Crystal	Case	Theory	Remark	Result
amorphous Ga-Zn mixed oxide with a molar Ga-to-Zn ratio of 5:1	Ga atom (bonded to 4 O; 3.83 Å from the defect) at an O vacancy holding one H (charge -1; as H on metal; the missing O was bonded to 3 Ga; nearest metals Ga at 1.5 Å, Ga at 1.5 Å, Ga at 1.8 Å, Ga at 3.3 Å and Ga at 3.5 Å)	DFT (r2SCAN)	such values missed their lab check; a learned potential made the glass; metals trap two of the electrons	C_Q (e²qQ/h) of ⁷¹Ga -16.4 MHz; quadrupolar asymmetry parameter ηQ 0.39
amorphous In-Ga mixed oxide with a molar In-to-Ga ratio of 1:5	Ga atom (bonded to 4 O; 2.66 Å from the defect) at an O vacancy holding one H (charge +1; as H on metal; the missing O was bonded to 4 Ga; nearest metals Ga at 1.9 Å, Ga at 2.1 Å, Ga at 2.5 Å, Ga at 2.7 Å and Ga at 3.0 Å)	DFT (r2SCAN)	such values missed their lab check; a learned potential made the glass; the structure isn't a minimum in HSE06; includes a lasting rearrangement of the glass	C_Q (e²qQ/h) of ⁷¹Ga -12.9 MHz; quadrupolar asymmetry parameter ηQ 0.73
amorphous In-Ga-Zn oxide (In:Ga:Zn = 1:4:1)	Ga atom (bonded to 4 O; 2.29 Å from the defect) at interstitial H (charge +1; as a hydroxyl; nearest metals Ga at 2.3 Å, Ga at 2.4 Å, Zn at 2.5 Å, Zn at 2.6 Å and Ga at 3.1 Å)	HSE06 on r2SCAN geometries	such values missed their lab check; a learned potential made the glass; the sign means little, as η is near 1	C_Q (e²qQ/h) of ⁷¹Ga 11.2 MHz